Simulation summary

| formula | space group | case | theory | result |
|---|---|---|---|---|
| Ba2H2Br3Cl | Pm | - | PET-OMat-S (machine-learned potential) | isotropic aggregate VS 1.468 km s⁻¹; Debye temperature ΘD from the average sound velocity 159.8 K |
| AlB2P2As | I-4m2 | +3% isotropic strain within the (100) plane | hybrid DFT (HSE06) | calculated minimum vertical band gap 1.372 eV |